First-principles data

Formula	Space group	Theory	Mean Bader basin volume (Li) [Å³]	Mean Bader basin volume (Tl) [Å³]	Mean Bader basin volume (Np) [Å³]	Mean Bader basin volume (Se) [Å³]
lithium thallium neptunium selenide Li2TlNp3Se6	C2/m	r2SCAN+rVV10	4.7	27.9	22.1	36.8